Zr₇SnO₁₆ (P1) by r²SCAN → D_calc 5.93 g/cc, E_hull (compound itself excluded from the hull) 22 meV atom⁻¹, E_coh per atom 7.18 eV atom⁻¹
Y6VO12 (R-3) by r²SCAN → maximum atomic magnetic moment μ_max 0.16 μB, magnetization 0.05 T, absolute spin polarisation at the Fermi level 100 %, energy advantage of parallel spin alignment over the best alternative arrangement 13 meV per magnetic atom